Calculated properties

MgAg5Zn2 (I4/mcm), neutral Zn vacancy, 32-atom cell | r2SCAN-L | average DOS within approximately ±0.4 eV of the Fermi level 0.281 states/eV per atom